First-principles data

Formula; Space group; Case; Theory; Remark; Result
anatase O₂Ti; #141; Co incorporated on the Ti sublattice (CoTi), ground-state structure at each charge state q; HSE06; "an unsure charge correction; the supercell may bias an open shell's anisotropy; not checked against measurements"; "ΔE^f (q = -2, EF = Ev, hydrostatic, ΔV/V0 = +1.5%) -90 meV; E_form(ε_biax = +2%) − E_form(ε_biax = 0), (001) plane, q = -2, EF = EV -359 meV; ΔE_form (+1% strain, uniaxial stress ∥ [100], q = -2, EF at VBM, most stable orientation) -67 meV"
c-Si; -; Zn-vacancy complex (ZnSi–VSi), ground-state structure at each charge state q; HSE06; the spin is unsure; "ΔE^f (q = -2, EF = Ev, hydrostatic, ΔV/V0 = +1.5%) 86 meV; change in defect formation energy at +2% biaxial strain in the (001) plane, most favorable orientation, charge state -2, Fermi level at the VBM -258 meV; ΔE_form (+1% strain, uniaxial stress ∥ [110], q = -2, EF at VBM, most stable orientation) -76 meV"
monoclinic HfO₂; #14; C–C complex (CO–CO), ground-state structure at each charge state q; HSE06; "the supercell may bias an open shell's anisotropy; a charge isn't stable at this strain; not checked against measurements"; ΔE^f (q = +1, EF = Ev, hydrostatic, ΔV/V0 = +1.5%) -50 meV
GaInO₄Zn; #10; W incorporated on the Ga sublattice (WGa), chemically ordered cations, lowest-energy relaxed structure in each charge state; HSE06; "the supercell may bias an open shell's anisotropy; a charge isn't stable at this strain; not checked against measurements"; "ΔE^f (q = +1, EF = Ev, hydrostatic, ΔV/V0 = +1.5%) -136 meV; E_form(ε_biax = +2%) − E_form(ε_biax = 0), (001) plane, q = +1, EF = EV 80 meV"
4H-CSi; -; F–vacancy complex (FC–VC), ground-state structure at each charge state q; HSE06; not checked against measurements; "formation energy change ΔE_form of the defect in charge state 0 for a +1.5% hydrostatic change in cell volume -90 meV; formation enthalpy change of the defect in charge state 0 with +2% equibiaxial strain in the (001) plane -245 meV; strain-induced shift in formation energy for the lowest-energy defect orientation, uniaxial stress along [100], +1% strain, q = 0 -138 meV"